Simulation summary

- Hg₂Se₃Zn [No. 9]: r²SCAN+rVV10 calculated band gap with SOC 0.00 eV
- ordered BaZr₀.₇₅Ti₀.₂₅O₃ [No. 123]: r2SCAN shortest Ti–O bond length 1.93 Å, shortest Zr–O bond length 2.08 Å, shortest Ba–O bond length 2.84 Å